DFT results

| Compound | Symmetry | Method | Result |
|---|---|---|---|
| Ti6C3SO | C2 | r2SCAN meta-GGA | average distance d_avg from O to the 6 nearest atoms 2.269 Å; average distance d_avg from S to the 6 nearest atoms 2.351 Å |
| Y8O3N3 | C222 | r2SCAN meta-GGA | average distance d_avg from O to the 6 nearest atoms 2.433 Å |